Calculated properties

With LDA, we obtain for CdAs2 (I4122) (-3% biaxial strain in the (001) plane) a mean atomic volume of 23 Å3/atom.
With HSE06, we obtain for tetragonal MgSc2Pd3 (#123) (uniaxial strain ε = +1.2% along [110]) a strain energy of 1.319 meV per atom and an axial stress under uniaxial loading (tensile positive) of 1.614 GPa.